First-principles data

Task: estimate the LAK + Landauer transport result for S at the (10-12)[1-210] symmetric tilt grain boundary in hcp Ru (substituting for Ru, 1.46 solute atoms per nm²) (remark: the same calculation in r2SCAN missed its lab check on pure metals' clean boundaries; may not be converged).
Answer: segregation-induced change in GB specific resistance 0.041 fΩ m², area-specific resistance 0.591 fΩ m², mean reflection coefficient for electrons 50.8 % and Landauer conductance per unit area 0.8599 ×10¹⁵ S/m²

Task: estimate the LAK + Landauer transport result for the O interstitial at the 48.9° asymmetric Σ51 (1 -4 0)/(-10 -2 7) grain boundary in bcc Mo (site ranked 1 of 121 by stability with a machine-learned interatomic potential (1 = most stable), 0.81 solute atoms/nm²) (remark: the same calculation in r2SCAN missed its lab check on pure metals' clean boundaries).
Answer: segregation-induced change in GB specific resistance 0.060 fΩ m², area-specific resistance 1.13 fΩ m², electron reflection coefficient R (mean), (1 -4 0) side incidence 57.8 %, electron reflection coefficient R (mean), (-10 -2 7) side incidence 55.8 % and Landauer conductance per unit area 0.5045 ×10¹⁵ S/m²